r²SCAN+rVV10 run on amorphous HfO2 with 6.7 OH per nm², reaction C8H17S* + H2O → OctSH + OH* at a full inhibitor layer of 1-octanethiol (bound by OctSH + OH* → C8H17S* + H2O; 4.2 per nm²), 1.19 nm² cell (remark: one patch of a glass that a learned potential made) finished: bond distance of the new O-Hf bond in the final state = 2.16 Å